Simulation summary

Task: estimate the r²SCAN result for monoclinic InGaAl2P4 (Pm) (uniaxially strained by -0.75% along [010]).
Answer: longest distance from P to its first shell of neighbours 2.550 Å and mean transverse strain 0.177 %

Task: estimate the GGA-PBE result for orthorhombic Li4MoFe3P4 (Amm2) (ε_biax = -1% in the (100) plane).
Answer: longest distance from P to its first shell of neighbours 2.832 Å and strain normal to the (100) plane 0.731 %

Task: estimate the GGA-PBEsol result for orthorhombic AlB2P2As (Imm2) (uniaxially strained by -2% along [010]).
Answer: longest distance from P to its first shell of neighbours 2.020 Å and mean transverse strain 0.323 %

Task: estimate the GGA-PBEsol result for monoclinic B8N7P (Pm) (uniaxially strained by -0.8% along [010]).
Answer: longest distance from P to its first shell of neighbours 1.844 Å and mean transverse strain 0.100 %

Q: What does GGA-PBE give for monoclinic Al12Sb3PAs8 (Cm) (ε_biax = +0.5% in the (001) plane)?
A: The longest distance from P to its first shell of neighbours is 2.455 Å and the strain normal to the (001) plane is -0.387 %.

Task: estimate the GGA-PBE result for TaReMo2P4 (Pmm2) (-1% biaxial strain in the (001) plane).
Answer: longest distance from P to its first shell of neighbours 2.516 Å and strain normal to the (001) plane 0.929 %

Task: estimate the GGA-PBE result for monoclinic VP2O7 (P21) (ε_biax = +2.4% in the (100) plane).
Answer: longest distance from P to its first shell of neighbours 1.626 Å and strain normal to the (100) plane -0.980 %

Q: What does GGA-PBEsol give for orthorhombic ordered Ga0.75Al0.25P (Amm2) (at 4.5 GPa)?
A: The longest distance from P to its first shell of neighbours is 2.325 Å and the change in volume is -4.639 %.

Q: What does GGA-PBEsol give for In4Al2P3As3 (Pmm2) (-3% biaxial strain in the (001) plane)?
A: The longest distance from P to its first shell of neighbours is 2.531 Å and the strain normal to the (001) plane is 3.249 %.

Q: What does GGA-PBE give for orthorhombic Ga6NP5 (C222)?
A: The longest distance from P to its first shell of neighbours is 2.404 Å.

Task: estimate the r²SCAN+D3(BJ) result for P4S5 (P21/m) (at 1 GPa).
Answer: longest distance from P to its first shell of neighbours 2.290 Å and change in volume -5.533 %

Q: What does GGA-PBEsol give for triphylite (lithium iron phosphate) (uniaxially strained by +1% along [100]) (remark: not the ground state)?
A: The longest distance from P to its first shell of neighbours is 1.569 Å and the mean transverse strain is -0.255 %.

Q: What does PBE+D3(BJ) give for InVP2Cl2 (Amm2)?
A: The longest distance from P to its first shell of neighbours is 2.554 Å.

Task: estimate the GGA-PBE result for monoclinic Ga6Al2NP7 (Pm) (ε_biax = +1.6% in the (100) plane).
Answer: longest distance from P to its first shell of neighbours 2.467 Å and strain normal to the (100) plane -0.921 %

Task: estimate the r²SCAN+D3(BJ) result for monoclinic AlB2N2P (Cm) (ε_biax = -0.5% in the (001) plane).
Answer: longest distance from P to its first shell of neighbours 2.029 Å and strain normal to the (001) plane 0.200 %

Task: estimate the GGA-PBEsol result for In5Al2PAs6 (Imm2) (-0.5% biaxial strain in the (001) plane).
Answer: longest distance from P to its first shell of neighbours 2.553 Å and strain normal to the (001) plane 0.552 %

Q: What does GGA-PBEsol give for orthorhombic CuInPCl (I212121)?
A: The longest distance from P to its first shell of neighbours is 2.469 Å.

Task: estimate the GGA-PBE result for orthorhombic ordered InP0.8As0.2 (Imm2).
Answer: longest distance from P to its first shell of neighbours 2.590 Å

Task: estimate the GGA-PBE result for orthorhombic TiVP2 (Imm2).
Answer: longest distance from P to its first shell of neighbours 2.492 Å

Task: estimate the GGA-PBEsol result for Mg3PAs (Pmm2) (+2% biaxial strain in the (001) plane).
Answer: longest distance from P to its first shell of neighbours 2.669 Å and strain normal to the (001) plane -1.118 %

Task: estimate the GGA-PBEsol result for Cs4PF (Pmn21).
Answer: longest distance from P to its first shell of neighbours 3.680 Å

Task: estimate the GGA-PBEsol result for monoclinic Zn2Sn2P3As (C2) (ε_biax = -1% in the (010) plane).
Answer: longest distance from P to its first shell of neighbours 2.522 Å and strain normal to the (010) plane 1.023 %

Task: estimate the GGA-PBEsol result for monoclinic zinc metaphosphate (Cc) (uniaxially strained by -1% along [010]).
Answer: longest distance from P to its first shell of neighbours 1.616 Å and mean transverse strain 0.188 %

Task: estimate the GGA-PBE result for monoclinic FeZnPBr (Pm) (ε_biax = +1.6% in the (100) plane).
Answer: longest distance from P to its first shell of neighbours 2.517 Å and strain normal to the (100) plane -1.530 %